First-principles data

ωB97X-D3(BJ) run on transition state of the gas-phase reaction Ti(N(CH3)2)4 + cyclo[NHSiH2NHSiH2] → Ti(cyclo[NSiH2NHSiH2])(N(CH3)2)3 + HN(CH3)2, singlet path; second reactant: a molecular model of a silazane ring of two Si; surface modeled: silicon nitride finished: Ti-N distance (breaking bond) = 2.11 Å, Ti-N Mayer bond order (breaking bond) = 0.62, H-N distance (breaking bond) = 1.22 Å, H-N Mayer bond order (breaking bond) = 0.49, Ti-N distance (forming bond) = 2.26 Å, Ti-N Mayer bond order (forming bond) = 0.42